Computed values

PBE0-D3(BJ) on r²SCAN+rVV10 geometries run on x = 1.75 composition of a-SiOₓ modeled by Si40O70, reaction Si-O + H2O → Si-OH + H-O of one molecule with one Si-O bond, single typical site: bond length 1.62 Å, Si under attack with 4 O neighbors, departing O with 2 Si neighbors and a bond angle of 127° (remark: the glass is a bond-switching model) finished: computed gap of the cell at Γ (before the molecule comes) = 6.54 eV, computed gap of the cell at Γ (with the molecule beside it, before it reacts) = 6.56 eV, computed gap of the cell at Γ (at the transition state) = 6.61 eV, computed gap of the cell at Γ (in the product) = 6.63 eV
PBE0-D3(BJ) on r²SCAN+rVV10 geometries run on amorphous SiBCN with 8% H (modelled as Si28B24N54C8H10), reaction Si-C + H2O → Si-OH + H-C of one molecule with one Si-C bond, at one 1.9 Å bond picked as typical, with the attacked Si bonded to 2 N and 2 C, and the leaving C to 2 B and 2 Si at angles of 95°, 115° and 130° to the bond (remark: the glass is a bond-switching model; this glass's gap and easiest reactions may be those of defects) finished: computed gap of the cell at Γ (before the molecule comes) = 4.30 eV, computed gap of the cell at Γ (with the molecule beside it, before it reacts) = 4.32 eV
PBE0-D3(BJ) on r²SCAN+rVV10 geometries run on Al2SiO5 glass, reaction Si-O + HF → Si-F + H-O of one molecule with one Si-O bond, for one 1.57 Å Si–O bond chosen for a low-energy transition state, attacked Si bonded to 4 O, leaving O bonded to 1 Si and 1 Al with a bond angle of 121° (remark: a learned potential made the glass) finished: computed gap of the cell at Γ (before the molecule comes) = 6.62 eV, computed gap of the cell at Γ (with the molecule beside it, before it reacts) = 6.63 eV
r²SCAN+rVV10 run on Si2N2O glass, reaction Si-N + HF → Si-F + H-N of one molecule with one Si-N bond, single bond of length 1.73 Å chosen for a low saddle-point energy, nearest neighbours 3 O and 1 N for the attacked Si and 3 Si for the leaving N, angles to the bond at the latter 116° and 123° (remark: a learned potential made the glass; the attacked bond doesn't fully break) finished: computed gap of the cell at Γ (in the product) = 3.54 eV
PBE0-D3(BJ) on r²SCAN+rVV10 geometries run on densified a-SiO2, reaction Si-O + H2O → Si-OH + H-O of one molecule with one Si-O bond, single typical site: bond length 1.63 Å, Si under attack with 4 O neighbors, departing O with 2 Si neighbors and a bond angle of 131° (remark: the glass is a bond-switching model) finished: computed gap of the cell at Γ (before the molecule comes) = 8.19 eV, computed gap of the cell at Γ (with the molecule beside it, before it reacts) = 7.71 eV
PBE0-D3(BJ) on r²SCAN+rVV10 geometries run on hydrogenated amorphous silicon carbonitride (SiCN:H) with 21% H (modelled as Si46N32C26H28), reaction Si-N + H2O → Si-OH + H-N of one molecule with one Si-N bond, at one 1.79 Å bond picked as typical, with the attacked Si bonded to 3 N and 1 C, and the leaving N to 3 Si at angles of 116° and 120° to the bond (remark: the glass is a bond-switching model; this glass's gap and easiest reactions may be those of defects) finished: computed gap of the cell at Γ (before the molecule comes) = 4.64 eV, computed gap of the cell at Γ (with the molecule beside it, before it reacts) = 4.64 eV
r²SCAN+rVV10 run on amorphous SiCN:H with a hydrogen content of 39 at.% (simulation cell Si36N22C28H54), reaction Si-H + NH3 → Si-NH2 + H2 of one molecule with one Si-H bond, for one reaction site picked to give a low-energy transition state, where H bonded to 1 Si is displaced from Si bonded to 1 H, 1 N and 2 C, breaking a 1.49 Å bond (remark: the glass is a bond-switching model; the highest of 2 saddles) finished: computed gap of the cell at Γ (at the transition state) = 3.75 eV
PBE0-D3(BJ) on r²SCAN+rVV10 geometries run on amorphous Si3N4, reaction Si-N + HF → Si-F + H-N of one molecule with one Si-N bond, at one 1.66 Å bond picked for a low product, with the attacked Si bonded to 4 N, and the leaving N to 2 Si at an angle of 113° to the bond (remark: a learned potential made the glass) finished: computed gap of the cell at Γ (before the molecule comes) = 4.89 eV
PBE0-D3(BJ) on r²SCAN+rVV10 geometries run on Al2O3 glass, reaction Al-O + H2S → Al-SH + H-O of one molecule with one Al-O bond, single site chosen for a low-energy TS and product: bond length 1.88 Å, Al under attack bound to 5 O, departing O bound to 3 Al with angles of 94° and 131° to that bond (remark: a learned potential made the glass; the attacked bond doesn't fully break; a higher saddle may lie on the way) finished: computed gap of the cell at Γ (at the transition state) = 6.14 eV
PBE0-D3(BJ) on r²SCAN+rVV10 geometries run on Zr2Al2O7 glass, reaction Zr-O + H2O → Zr-OH + H-O of one molecule with one Zr-O bond, at one 1.97 Å bond selected for low product energy, attacked Zr coordinated by 6 O, leaving O by 3 Zr, Zr–O–Zr angles of 104° and 146° to the breaking bond (remark: a learned potential made the glass; the molecule splits at another bond first; the attacked bond doesn't fully break) finished: computed gap of the cell at Γ (in the product) = 6.23 eV
PBE0-D3(BJ) on r²SCAN+rVV10 geometries run on Si-rich hydrogenated amorphous silicon nitride (a-SiN:H, 13 at.% H, Si52N56H16 supercell), reaction Si-N + NH3 → Si-NH2 + H-N of one molecule with one Si-N bond, at one 1.78 Å bond picked as typical, with the attacked Si bonded to 3 N and 1 Si, and the leaving N to 3 Si at angles of 116° and 122° to the bond (remark: the glass is a bond-switching model) finished: computed gap of the cell at Γ (before the molecule comes) = 4.08 eV, computed gap of the cell at Γ (with the molecule beside it, before it reacts) = 4.07 eV
PBE0-D3(BJ) on r²SCAN+rVV10 geometries run on Zn2SiO4 glass, reaction Si-O + H2O → Si-OH + H-O of one molecule with one Si-O bond, one reaction site chosen for a low transition state: 1.62 Å bond, attacked Si 4-fold coordinated by O, leaving O linked to 1 Si and 2 Zn, making angles of 95° and 142° with the bond (remark: a learned potential made the glass; the attacked bond doesn't fully break) finished: computed gap of the cell at Γ (at the transition state) = 4.96 eV, computed gap of the cell at Γ (in the product) = 4.98 eV
PBE0-D3(BJ) on r²SCAN+rVV10 geometries run on amorphous CaMgSi2O6, reaction Si-O + H2O → Si-OH + H-O of one molecule with one Si-O bond, at one 1.59 Å bond picked as typical, with the attacked Si bonded to 4 O, and the leaving O to 1 Si and 2 Ca at angles of 129° and 130° to the bond (remark: a learned potential made the glass; the highest of 2 saddles; the attacked bond doesn't fully break; a higher saddle may lie on the way) finished: computed gap of the cell at Γ (at the transition state) = 6.49 eV
r²SCAN+rVV10 run on Nb2O5 glass, reaction Nb-O + H2O → Nb-OH + H-O of one molecule with one Nb-O bond, single 1.88 Å bond picked for low TS energy, attacked Nb 5-fold coordinated by O, leaving O 2-fold coordinated by Nb, bond angle at that O 99° (remark: a learned potential made the glass; the molecule splits at another bond first; the attacked bond doesn't fully break) finished: computed gap of the cell at Γ (in the product) = 3.13 eV
PBE0-D3(BJ) on r²SCAN+rVV10 geometries run on borophosphosilicate glass (Si28B6P4O75, B:P:Si = 3:2:14), reaction P=O + H2O → P(OH)-OH of one molecule with one P=O bond, at one 1.46 Å bond picked for a low product, with the attacked P bonded to 4 O, and the double bond's O to 1 P (remark: the glass is a bond-switching model) finished: computed gap of the cell at Γ (before the molecule comes) = 7.78 eV, computed gap of the cell at Γ (with the molecule beside it, before it reacts) = 7.60 eV, computed gap of the cell at Γ (at the transition state) = 7.47 eV, computed gap of the cell at Γ (in the product) = 7.79 eV
PBE0-D3(BJ) on r²SCAN+rVV10 geometries run on TiO2 glass, reaction Ti-O + H2 → Ti-H + H-O of one molecule with one Ti-O bond, single 1.83 Å bond picked for low TS energy, attacked Ti 6-fold coordinated by O, leaving O 2-fold coordinated by Ti, bond angle at that O 146° (remark: a learned potential made the glass) finished: computed gap of the cell at Γ (before the molecule comes) = 4.96 eV, computed gap of the cell at Γ (with the molecule beside it, before it reacts) = 4.94 eV
r²SCAN+rVV10 run on amorphous SiN:H network in which H makes up 20% of the atoms (Si44N62H26 cell), reaction Si-H + CH3OH → Si-OCH3 + H2 of one molecule with one Si-H bond, cleavage of one typical 1.48 Å bond between the attacked Si (bonded to 1 H, 3 N) and H (bonded to 1 Si) (remark: the glass is a bond-switching model) finished: computed gap of the cell at Γ (before the molecule comes) = 4.42 eV, computed gap of the cell at Γ (with the molecule beside it, before it reacts) = 4.47 eV, computed gap of the cell at Γ (at the transition state) = 4.27 eV, computed gap of the cell at Γ (in the product) = 4.48 eV
PBE0-D3(BJ) on r²SCAN+rVV10 geometries run on AlN glass, reaction Al-N + H2 → Al-H + H-N of one molecule with one Al-N bond, a single bond of length 2.09 Å selected for low TS energy, target Al bound to 4 N, departing N bound to 4 Al at 107°, 107° and 130° from the bond (remark: a learned potential made the glass) finished: computed gap of the cell at Γ (before the molecule comes) = 4.45 eV
r²SCAN+rVV10 run on amorphous As2Se3, reaction As-Se + H2O → As-OH + H-Se of one molecule with one As-Se bond, at one 2.43 Å bond picked as typical, with the attacked As bonded to 3 Se, and the leaving Se to 2 As at an angle of 98° to the bond (remark: a learned potential made the glass) finished: computed gap of the cell at Γ (before the molecule comes) = 1.24 eV, computed gap of the cell at Γ (with the molecule beside it, before it reacts) = 1.23 eV, computed gap of the cell at Γ (at the transition state) = 1.07 eV, computed gap of the cell at Γ (in the product) = 1.10 eV
PBE0-D3(BJ) on r²SCAN+rVV10 geometries run on amorphous Y2Si2O7, reaction Y-O + H2O → Y-OH + H-O of one molecule with one Y-O bond, at one 2.32 Å bond picked for a low transition state, with the attacked Y bonded to 8 O, and the leaving O to 1 Si and 2 Y at angles of 100° and 163° to the bond (remark: a learned potential made the glass) finished: computed gap of the cell at Γ (before the molecule comes) = 6.71 eV, computed gap of the cell at Γ (with the molecule beside it, before it reacts) = 6.77 eV
PBE0-D3(BJ) on r²SCAN+rVV10 geometries run on HfSiO4 glass, reaction Hf-O + NH3 → Hf-NH2 + H-O of one molecule with one Hf-O bond, one typical reaction site, bond length 2.11 Å, first shell of the attacked Hf: 6 O, of the leaving O: 1 Si and 2 Hf at 92° and 135° to the bond (remark: a learned potential made the glass; the attacked bond doesn't fully break) finished: computed gap of the cell at Γ (at the transition state) = 6.17 eV, computed gap of the cell at Γ (in the product) = 6.33 eV
PBE0-D3(BJ) on r²SCAN+rVV10 geometries run on amorphous GeO2, reaction Ge-O + H2 → Ge-H + H-O of one molecule with one Ge-O bond, at one 1.76 Å bond picked as typical, with the attacked Ge bonded to 4 O, and the leaving O to 2 Ge at an angle of 126° to the bond (remark: a learned potential made the glass) finished: computed gap of the cell at Γ (before the molecule comes) = 6.01 eV, computed gap of the cell at Γ (with the molecule beside it, before it reacts) = 6.04 eV
PBE0-D3(BJ) on r²SCAN+rVV10 geometries run on amorphous Si40C44H60 (SiC:H, [H] = 42 at.%), reaction Si-Si + H2O → Si-OH + H-Si of one molecule with one Si-Si bond, one site selected for a low-lying transition state, d(Si–Si) = 2.4 Å, attacked Si with 3 C and 1 Si neighbors, leaving Si with 3 C and 1 Si, ∠ at the latter = 96°, 101° and 118° from this bond (remark: the glass is a bond-switching model) finished: computed gap of the cell at Γ (before the molecule comes) = 4.32 eV, computed gap of the cell at Γ (with the molecule beside it, before it reacts) = 4.32 eV, computed gap of the cell at Γ (at the transition state) = 4.37 eV, computed gap of the cell at Γ (in the product) = 4.33 eV
PBE0-D3(BJ) on r²SCAN+rVV10 geometries run on organosilica glass (SiCOH) with Si:CH3 = 3:1 (model composition Si30C10O55H30), reaction Si-CH3 + H2O → Si-OH + CH4 of one molecule with one Si-CH3 bond, one bond chosen as representative, 1.83 Å long, coordination 3 O + 1 C at the attacked Si and 3 H + 1 Si at the leaving C, angles to the bond at that C 110°, 111°, 111° (remark: the glass is a bond-switching model) finished: computed gap of the cell at Γ (before the molecule comes) = 8.00 eV, computed gap of the cell at Γ (with the molecule beside it, before it reacts) = 7.83 eV, computed gap of the cell at Γ (at the transition state) = 7.29 eV, computed gap of the cell at Γ (in the product) = 8.02 eV